r2SCAN run on Sr7Sn(BO3)6 (R-3) finished: bulk over shear modulus = 1.72, longitudinal sound speed = 5.30 km/s, transverse sound speed = 3.03 km/s, mean sound speed = 3.37 km/s, Debye temperature = 427 K, minimum lattice thermal conductivity = 1.1 W/(m K)